First-principles data

r²SCAN + a Boltzmann size-effect model predicts that rock-salt TaC [Fm-3m] ((110) top surface, current along [1-10], single crystal with fully diffuse surfaces) (remark: not checked against measurements; its bulk resistivity comes from a calculation that missed its lab check; the phonons aren't converged) has a square-wire resistivity at 295 K and 5 nm linewidth of 34.6 micro-ohm cm, a square-wire resistivity at 295 K and 10 nm linewidth of 27.3 micro-ohm cm and a square-wire resistivity at 295 K and 20 nm linewidth of 23.9 micro-ohm cm.